Relaxed structures from a DFT study of interstitial H in amorphous In-Ge oxide (In:Ge = 5:1)

They can include metastable forms and reference structures, such as a clean host or a free molecule. Learned potentials proposed many of the starting structures, and made any amorphous part.

A periodic cell (Ge10HIn50O95, charge -1), relaxed in r2SCAN:
156
Lattice="12.6185 0 0 0 12.6185 0 0 0 12.6185" pbc="T T T"
In 1.724 5.644 0.011
O 11.082 2.946 0.135
O 10.449 0.134 0.232
O 4.65 1.277 0.23
O 3.01 11.77 0.179
O 8.681 4.789 0.451
O 11.501 9.219 0.707
In 7.527 10.509 0.761
O 0.392 12.1 0.881
In 8.583 6.933 1.033
Ge 3.12 8.566 1.047
In 12.267 1.495 1.158
O 5.99 11.982 1.229
O 2.965 6.689 1.35
O 4.919 8.303 1.326
In 4.822 5.405 1.367
In 6.31 1.503 1.518
O 11.127 5.715 1.591
O 1.857 1.736 1.742
In 11.347 11.095 1.655
O 8.372 1.967 1.948
O 5.894 3.617 1.88
O 9.199 11.104 1.977
O 1.103 4.94 2.061
O 6.98 6.211 2.144
In 2.139 12.191 2.168
In 11.492 7.897 2.269
In 7.818 4.16 2.477
Ge 12.091 4.807 2.753
O 9.447 7.721 2.775
O 7.063 9.685 2.775
O 1.054 10.548 2.838
O 3.573 4.126 2.855
O 11.37 0.455 2.966
O 12.214 3.06 3.075
O 0.724 7.646 3.09
In 6.015 7.91 3.119
In 9.265 0.376 3.233
O 5.426 1.574 3.442
In 1.857 2.993 3.445
O 11.164 9.739 3.398
In 2.561 6.253 3.495
O 3.67 11.887 3.487
O 4.745 6.313 3.6
In 5.652 11.256 3.646
Ge 4.886 3.227 3.68
In 8.989 9.777 3.72
O 7.319 12.453 3.688
Ge 1.414 9.148 3.761
O 9.103 4.58 3.982
O 2.928 8.333 4.02
O 11.623 5.801 4.147
O 1.528 0.987 4.288
H 4.082 9.005 4.361
O 6.291 3.953 4.476
In 9.527 6.493 4.555
O 5.053 9.354 4.559
In 12.135 1.362 4.777
O 9.022 1.868 4.786
O 9.684 11.468 4.845
O 3.569 2.642 4.918
O 1.568 4.825 4.864
O 7.396 7.178 4.89
In 6.999 1.317 5.109
In 11.646 10.69 5.216
In 3.353 0.376 5.32
O 0.787 9.607 5.339
In 5.906 5.779 5.415
O 9.551 8.367 5.526
O 5.257 12.055 5.669
In 9.577 3.569 5.811
O 7.512 9.993 5.864
O 11.667 3.061 5.953
In 12.473 5.542 6.064
O 4.043 5.633 6.25
O 12.076 12.477 6.174
Ge 7.772 8.311 6.315
O 5.719 2.106 6.512
In 2.82 3.915 6.465
O 10.097 5.624 6.495
In 4.954 9.811 6.68
O 3.048 10.69 6.849
In 8.898 11.259 6.812
O 7.847 0.41 6.92
O 12.538 7.477 6.851
O 1.403 2.414 6.969
O 6.082 8.005 6.986
O 3.34 8.175 7.107
In 1.42 8.977 7.23
O 10.848 10.182 7.17
O 6.752 5.277 7.286
In 10.659 8.109 7.511
In 5.742 0.276 7.623
O 3.48 0.41 7.665
Ge 12.44 2.844 7.724
O 1.923 5.658 7.718
Ge 3.448 6.547 7.652
O 8.813 3.396 7.812
O 8.542 7.956 7.922
In 6.15 3.445 8.011
O 12.099 4.617 7.954
O 3.89 3.513 8.249
O 0.903 10.801 8.227
O 5.982 10.912 8.219
In 11.749 12.001 8.225
O 11.219 1.641 8.269
Ge 2.6 11.46 8.432
In 8.894 1.42 8.582
In 9.866 5.126 8.699
In 6.572 6.823 8.7
O 9.583 11.99 8.71
In 2.528 1.91 8.916
O 6.708 1.567 9.07
O 4.471 6.373 9.089
O 11.063 6.917 9.247
O 1.477 7.999 9.296
O 0.649 2.753 9.369
In 0.476 6.032 9.369
O 3.329 10.175 9.568
O 2.132 12.596 9.758
O 8.155 5.996 9.971
O 5.916 3.976 10.103
O 6.65 8.471 10.098
In 6.33 10.678 10.2
In 3.884 4.6 10.295
O 11.911 12.341 10.332
O 10.705 4.137 10.356
Ge 2.308 9.039 10.458
O 10.261 9.546 10.481
O 9.603 1.408 10.589
In 11.69 2.098 10.588
O 3.617 2.432 10.632
O 1.95 5.221 10.584
In 8.738 8.111 10.63
O 5.24 12.423 10.807
In 5.668 1.858 10.871
In 9.944 11.748 10.901
O 0.945 9.798 11.291
In 11.764 8.436 11.439
O 7.991 11.212 11.413
In 7.275 4.675 11.507
In 1.071 12.005 11.485
O 3.318 8.181 11.667
O 12.588 6.475 11.751
O 0.809 1.618 11.89
In 5.589 8.082 11.947
O 9.954 7.081 12.042
O 7.211 2.501 12.145
O 5.703 5.98 12.101
O 5.412 10.238 12.066
In 10.801 5.11 12.171
In 2.762 2.291 12.546
Ge 4.735 11.956 12.472
In 9.215 1.893 12.599
O 3.426 4.31 12.61
O 7.664 8.501 12.609

A periodic cell (Ge10HIn50O95, charge -1), relaxed in HSE06:
156
Lattice="12.6185 0 0 0 12.6185 0 0 0 12.6185" pbc="T T T"
In 1.729 5.673 0.004
O 7.665 8.513 0.017
O 11.064 2.908 0.134
O 10.419 0.075 0.188
O 4.668 1.297 0.227
O 3.032 11.796 0.176
O 8.676 4.811 0.455
O 11.477 9.248 0.706
In 7.529 10.519 0.764
O 0.387 12.112 0.888
In 8.576 6.938 1.043
Ge 3.125 8.573 1.048
In 12.289 1.512 1.161
O 6.02 11.999 1.19
O 2.993 6.689 1.336
O 4.921 8.335 1.337
In 4.816 5.385 1.356
In 6.301 1.505 1.541
O 11.15 5.713 1.58
In 11.305 11.133 1.622
O 1.869 1.735 1.731
O 8.36 1.946 1.924
O 5.915 3.63 1.888
O 9.172 11.117 1.989
O 1.128 4.983 2.059
In 2.166 12.184 2.145
O 7 6.224 2.174
In 11.495 7.928 2.256
In 7.836 4.168 2.458
Ge 12.121 4.833 2.744
O 3.585 4.123 2.837
O 9.471 7.718 2.771
O 7.059 9.679 2.806
O 1.099 10.577 2.873
O 11.336 0.499 2.951
O 12.259 3.089 3.049
O 0.719 7.677 3.06
In 6.006 7.902 3.121
In 9.238 0.384 3.259
In 1.867 3.01 3.424
O 11.168 9.777 3.373
O 5.42 1.607 3.452
In 2.567 6.27 3.482
O 3.708 11.936 3.463
O 4.742 6.316 3.612
Ge 4.892 3.257 3.686
In 9 9.767 3.702
In 5.655 11.238 3.7
O 7.29 12.467 3.696
Ge 1.417 9.155 3.762
O 9.094 4.583 3.978
O 2.92 8.33 4.023
O 11.629 5.805 4.135
O 1.552 1.03 4.288
H 4.089 9.006 4.391
O 6.275 3.973 4.493
In 9.522 6.49 4.549
O 5.046 9.347 4.598
In 12.165 1.336 4.762
O 8.966 1.883 4.782
O 9.661 11.448 4.841
O 3.569 2.683 4.915
O 1.57 4.856 4.858
O 7.389 7.169 4.918
In 6.973 1.315 5.129
In 11.629 10.661 5.218
In 3.399 0.453 5.274
O 0.763 9.572 5.337
In 5.908 5.778 5.437
O 9.534 8.371 5.504
O 5.244 12.09 5.672
In 9.599 3.561 5.792
O 11.666 3.012 5.929
O 7.494 9.986 5.937
In 12.458 5.561 6.051
O 12.057 12.45 6.141
O 4.058 5.607 6.279
Ge 7.774 8.301 6.326
O 5.694 2.091 6.526
In 2.785 3.929 6.463
O 10.124 5.617 6.463
In 4.946 9.764 6.731
In 8.896 11.264 6.806
O 7.833 0.404 6.935
O 12.542 7.476 6.865
O 3.063 10.641 6.886
O 1.405 2.414 6.963
O 6.093 7.983 7.021
O 3.338 8.146 7.124
In 1.433 8.977 7.226
O 10.832 10.168 7.163
O 6.731 5.24 7.314
In 10.659 8.1 7.507
In 5.729 0.268 7.633
O 3.459 0.388 7.663
Ge 12.44 2.825 7.703
O 1.934 5.658 7.73
Ge 3.462 6.527 7.668
O 8.906 3.392 7.801
O 12.12 4.594 7.917
O 8.559 7.912 7.902
In 6.053 3.443 8.025
O 11.236 1.616 8.249
O 0.9 10.81 8.197
O 5.937 10.915 8.247
In 11.75 12.004 8.204
O 3.843 3.503 8.252
Ge 2.595 11.449 8.432
In 8.888 1.428 8.572
In 9.896 5.102 8.699
In 6.587 6.793 8.718
O 9.59 11.997 8.689
In 2.512 1.881 8.912
O 6.691 1.596 9.058
O 4.478 6.344 9.098
O 11.075 6.874 9.21
In 0.478 6.043 9.344
O 1.469 8.011 9.305
O 0.641 2.724 9.352
O 3.305 10.177 9.582
O 2.122 12.579 9.761
O 8.161 5.977 9.983
O 5.872 3.984 10.127
O 6.664 8.449 10.117
In 6.333 10.668 10.209
In 3.834 4.572 10.28
O 11.906 12.324 10.314
O 10.75 4.149 10.37
Ge 2.301 9.041 10.468
O 10.265 9.508 10.475
O 9.612 1.409 10.569
In 11.689 2.097 10.58
O 3.609 2.409 10.624
O 1.924 5.235 10.584
In 8.732 8.106 10.662
O 5.283 12.436 10.821
In 5.676 1.87 10.877
In 9.942 11.729 10.864
O 0.942 9.803 11.299
O 8.006 11.162 11.394
In 7.267 4.674 11.509
In 11.77 8.448 11.462
In 1.049 12.011 11.48
O 3.318 8.193 11.671
O 12.59 6.508 11.779
O 0.805 1.616 11.889
In 5.597 8.089 11.97
O 7.238 2.522 12.115
O 9.946 7.081 12.057
O 5.406 10.242 12.055
In 10.794 5.115 12.178
O 5.745 5.999 12.153
In 2.768 2.283 12.537
Ge 4.755 11.967 12.466
In 9.215 1.851 12.586
O 3.407 4.308 12.588

A periodic cell (Ge10In50O95), relaxed in r2SCAN:
155
Lattice="12.6185 0 0 0 12.6185 0 0 0 12.6185" pbc="T T T"
In 2.724 2.493 0.014
O 11.004 2.797 0.139
O 3.352 4.533 0.061
O 7.565 8.512 0.056
O 4.572 1.312 0.226
O 3.02 11.744 0.16
O 10.396 12.609 0.158
O 11.352 9.432 0.324
O 8.605 4.799 0.581
In 7.538 10.538 0.778
O 0.455 12.091 1.018
In 8.433 6.986 1.158
O 5.998 12.03 1.219
In 12.331 1.543 1.272
In 11.504 7.631 1.315
In 6.266 1.595 1.447
O 6.105 3.776 1.373
O 2.965 6.876 1.542
In 11.268 11.134 1.469
In 4.76 5.381 1.589
O 11.26 5.44 1.558
O 4.763 8.821 1.686
O 1.933 1.731 1.795
O 8.348 1.938 1.976
O 9.241 11.049 2.038
In 2.227 12.15 2.104
Ge 3.16 8.514 2.24
O 1.909 9.788 2.157
O 1.327 4.877 2.417
O 6.955 6.276 2.359
In 7.777 4.15 2.597
O 9.688 7.818 2.665
O 7.143 9.658 2.74
Ge 12.247 4.772 2.826
O 11.331 0.513 2.941
O 0.228 7.553 2.867
O 3.748 3.952 3.042
O 12.275 2.996 3.083
In 9.27 0.361 3.221
O 11.961 10.125 3.228
In 6.015 8.006 3.315
O 5.605 1.643 3.445
In 1.902 2.882 3.546
Ge 0.821 9.058 3.497
O 3.646 11.918 3.494
O 4.699 6.357 3.625
In 8.995 9.726 3.725
In 5.649 11.245 3.656
In 2.596 5.992 3.772
O 7.388 12.337 3.766
O 2.54 8.098 3.881
Ge 4.867 3.057 4.112
O 9.014 4.664 4.113
O 11.613 5.588 4.236
O 1.452 0.901 4.362
O 6.299 4.039 4.39
In 9.704 6.569 4.445
O 5.075 9.435 4.542
In 12.028 1.423 4.778
O 9.137 1.863 4.827
O 9.781 11.377 4.795
O 7.484 7.197 4.905
In 7.119 1.221 5.145
O 3.529 2.469 5.131
O 1.569 4.651 5.075
O 0.889 9.692 5.163
In 11.736 10.793 5.251
In 3.189 0.097 5.434
O 9.662 8.411 5.433
In 5.997 5.809 5.461
O 5.262 12.164 5.648
In 9.569 3.633 5.873
O 7.596 9.994 5.855
O 11.662 3.091 6.041
In 12.43 5.464 6.125
O 4.069 5.599 6.185
O 12.012 12.576 6.229
Ge 7.813 8.315 6.312
O 5.877 2.237 6.443
In 2.824 3.861 6.623
O 10.143 5.706 6.59
In 4.969 9.807 6.584
O 3.055 10.796 6.745
O 12.592 7.47 6.787
In 8.984 11.229 6.808
O 7.89 0.369 6.962
O 6.116 7.994 6.98
O 3.346 8.208 7.048
O 1.401 2.361 7.095
In 1.43 9.023 7.091
O 10.951 10.172 7.168
O 6.782 5.32 7.344
In 10.703 8.095 7.492
In 5.742 0.318 7.589
Ge 3.528 6.58 7.579
O 3.518 0.42 7.748
O 2.017 5.675 7.722
Ge 12.437 2.831 7.811
O 8.798 3.419 7.867
O 8.608 7.986 7.869
O 12.132 4.612 8.029
In 6.277 3.48 8.076
O 0.955 10.836 8.141
O 5.938 10.928 8.175
O 11.209 1.649 8.346
O 3.971 3.464 8.316
In 11.793 12.026 8.266
Ge 2.643 11.476 8.43
In 8.92 1.415 8.598
O 9.633 11.977 8.691
In 9.838 5.195 8.792
In 6.635 6.886 8.766
In 2.5 1.876 9.012
O 4.507 6.377 9.029
O 6.674 1.601 9.054
In 0.533 6.096 9.228
O 1.355 8.129 9.248
O 11.218 7.012 9.323
O 0.634 2.741 9.469
O 3.411 10.15 9.454
O 2.142 12.563 9.792
O 8.245 6.118 10.002
In 3.836 4.639 10.215
O 6.59 8.47 10.191
In 6.284 10.633 10.162
O 5.894 4.033 10.263
O 10.173 9.501 10.31
O 10.739 4.171 10.395
Ge 2.366 9.061 10.377
O 11.931 12.295 10.376
O 1.904 5.338 10.548
O 9.6 1.36 10.59
In 11.668 2.07 10.664
O 3.542 2.532 10.706
In 5.583 1.849 10.836
In 8.705 8.096 10.813
In 9.92 11.663 10.845
O 5.222 12.419 10.798
In 11.923 8.643 11.048
O 1.064 9.917 11.211
O 7.965 11.149 11.398
O 3.256 8.015 11.485
In 1.106 12.055 11.551
O 0.809 1.623 11.986
In 6.932 4.506 11.994
O 7.204 2.27 12.103
In 5.374 8.189 12.103
O 5.362 10.263 12.057
O 0.113 7.006 12.161
In 10.555 4.922 12.268
O 9.967 7.023 12.296
O 5.626 6.161 12.384
In 2.044 6.277 12.386
Ge 4.733 11.98 12.471
In 9.172 1.713 12.617
